compound & space group & case & functional & remark & result \\
\hline
potassium stannate trihydrate (K₂Sn(OH)₆) & R3̄, No. 148 & p-type transport & HSE06 + spin-orbit coupling & The holes are so heavy that they may hop rather than move in bands, which the calculation assumes & Seebeck coefficient at room temperature and a carrier concentration of 1e+18 cm⁻³ 779 μV/K; Seebeck coefficient at room temperature and a carrier concentration of 1e+19 cm⁻³ 581 μV/K; Seebeck coefficient at room temperature and a carrier concentration of 1e+20 cm⁻³ 383 μV/K; Seebeck coefficient at room temperature and a carrier concentration of 1e+21 cm⁻³ 191 μV/K \\
RbCrUO6(OH)·H2O & P21/c & - & DFT-r2SCAN & - & phonon cutoff frequency 3666 cm^-1; frequency of the highest longitudinal optical (LO) mode at the Γ point 3666 cm^-1; average phonon frequency 631 cm^-1; Debye temperature from the mean lattice vibrational frequency 1210 K; widest phononic band gap 1887 cm^-1; vibrational energy at 0 K 117.3 meV/atom \\
Cd2B2O5 & P-1 & electrons & HSE06 + spin-orbit coupling & - & Seebeck coefficient at room temperature and a carrier concentration of 1e+18 cm⁻³ -389 μV/K; Seebeck coefficient at room temperature and a carrier concentration of 1e+19 cm⁻³ -200 μV/K; Seebeck coefficient at room temperature and a carrier concentration of 1e+20 cm⁻³ -62 μV/K \\
MgHfN2 & I41/amd & holes & r2SCAN + spin-orbit coupling & - & Seebeck coefficient at 900 K and a carrier concentration of 1e+18 cm⁻³ 658 μV/K; Seebeck coefficient at 900 K and a carrier concentration of 1e+19 cm⁻³ 470 μV/K; Seebeck coefficient at 900 K and a carrier concentration of 1e+20 cm⁻³ 281 μV/K; Seebeck coefficient at 900 K and a carrier concentration of 1e+21 cm⁻³ 134 μV/K \\
GaAl3Sb4 & P-43m & Al 2p core level, reference: aluminium, in space group 225 & DFT-r2SCAN & - & EB measured from E_VBM 72.86 eV; core-level ΔEb 0.16 eV; initial-state CLS -0.20 eV; relaxation contribution to the binding energy shift 0.36 eV \\
scheelite-type silver pertechnetate & I4₁/a, No. 88 & - & r2SCAN + spin-orbit coupling & - & Sa (undoped, 900 K) -586 μV/K; Seebeck coefficient Sc of the undoped material at 900 K -868 μV/K \\
YAgTe2 & P3m1 & at 300 K & r2SCAN+rVV10 & - & wavenumber below which modes carry 50% of the heat in a polycrystal with 100 nm grains 29 cm^-1; wavenumber below which modes carry 90% of the heat in a polycrystal with 100 nm grains 123 cm^-1 \\
CaSc₂VO₆ & P1, No. 1 & - & r2SCAN+U & - & spontaneous polarization 102 μC/cm2; barrier height for polarisation switching, upper bound 202 meV/atom \\